When cubic FeNi<sub>6</sub>Al (Fm-3m, no. 225) is calculated with DFT (r2SCAN), the formation energy is -0.3 eV per atom.

When orthorhombic MnTi<sub>7</sub>O<sub>16</sub> (Pmm2, no. 25) is calculated with DFT (r2SCAN), the formation energy is -3.1 eV per atom.

We ran DFT (PBEsol) on tetragonal Mg<sub>5</sub>Rh<sub>2</sub>Pt<sub>4</sub>Sn (P4/mmm, no. 123) and found that its formation energy is -0.7 eV per atom.

We ran DFT (r2SCAN) on D023 MnPd<sub>3</sub> (I4/mmm, no. 139) and found that its formation energy is -0.4 eV per atom.

When trigonal Ca<sub>5</sub>Ni<sub>2</sub>O<sub>9</sub> (P321, no. 150) is calculated with r²SCAN+U+rVV10, the formation energy is -2.4 eV per atom.

When V7Te (Im-3m) is calculated with DFT (r2SCAN), the formation energy is 0.0 eV per atom.

We ran DFT (r2SCAN) on tetragonal SrCaO(O<sub>2</sub>) (P4/nmm, no. 129) and found that its formation energy is -2.5 eV per atom.

When orthorhombic gadolinium oxycarbonate (Pbcn, no. 60) is calculated with DFT (r2SCAN), the formation energy is -3.0 eV per atom.

When triclinic Mn<sub>12</sub>Ge<sub>11</sub>O<sub>33</sub>(CO<sub>3</sub>) (P1, no. 1) is calculated with hybrid DFT (HSE06), the formation energy is -1.8 eV per atom.

We ran DFT (r2SCAN) on monoclinic TiPdAg<sub>2</sub> (P2/m, no. 10) and found that its formation energy is -0.2 eV per atom.

We ran r²SCAN+D4 on Ta6Nb4O22BrF3 (P1) and found that its formation energy is -3.0 eV per atom.

We ran DFT (r2SCAN) on pyrite iron(II) disulfide (Pa-3, no. 205) and found that its formation energy is -0.5 eV per atom. Experiment gives it a formation enthalpy of -0.6156 eV/atom (pyrite, 298.15 K).

When monoclinic HfSi<sub>23</sub>O<sub>48</sub> (C2/m, no. 12) is calculated with r²SCAN0, the formation energy is -3.0 eV per atom.

When orthorhombic Ta<sub>2</sub>WC<sub>2</sub> (Pnma, no. 62) is calculated with DFT (r2SCAN), the formation energy is -0.5 eV per atom.

When monoclinic Mg<sub>3</sub>Co<sub>2</sub>Sc<sub>2</sub>O<sub>8</sub> (C2/m, no. 12) is calculated with hybrid DFT (HSE06), the formation energy is -2.6 eV per atom.

When Hf2GaC (P63/mmc) is calculated with DFT (r2SCAN), the formation energy is -0.8 eV per atom.

When Mn2HfAl (Fm-3m) is calculated with DFT (r2SCAN), the formation energy is -0.2 eV per atom.

When tetragonal Mo<sub>7</sub>Tc<sub>2</sub>Pb (P4/nmm, no. 129) is calculated with DFT (PBEsol), the formation energy is 0.1 eV per atom.

When NaIr2Si2 (I4/mmm) is calculated with DFT (r2SCAN), the formation energy is -0.7 eV per atom.

We ran DFT (r2SCAN) on Ni9Au2O13 (Pm) and found that its formation energy is -1.0 eV per atom.

When tetragonal Y<sub>3</sub>NiSb<sub>3</sub> (P4/nmm, no. 129) is calculated with DFT (PBEsol), the formation energy is -1.1 eV per atom.

We ran r²SCAN+rVV10 on GeCl2 (P-3m1) and found that its formation energy is -0.9 eV per atom.

When cubic rhodium metal (P4<sub>1</sub>32, no. 213) is calculated with DFT (r2SCAN), the formation energy is 0.2 eV per atom.

When PdH2TeO6 (P1) is calculated with r²SCAN+rVV10, the formation energy is -0.8 eV per atom.